Computed values

Within HSE06, a H(N) center in β-silicon nitride (2c (on the threefold axis) N site, charge -2, H relaxed off the site, like an interstitial beside a vacancy) (remark: rough, as an atom is too loosely held to be harmonic) is found to have a longitudinal spring constant between hydrogen and its nearest silicon atom among the neighbors of its relaxed and initial positions of 7.0 eV/Å², a k_stretch(H–Si) for the 2nd nearest Si neighbouring H or its starting site of 1.5 eV/Å², a longitudinal spring constant between hydrogen and its nearest nitrogen atom among the neighbors of its relaxed and initial positions of 3.7 eV/Å², a k_stretch(H–N) for the 2nd nearest N neighbouring H or its starting site of 3.4 eV/Å², a H–N bond-stretching force constant (3rd closest N atom among the neighbours of H and of its original site) of 1.6 eV/Å² and a H–Si bond-stretching force constant (3rd closest Si atom among the neighbours of H and of its original site) of 1.8 eV/Å².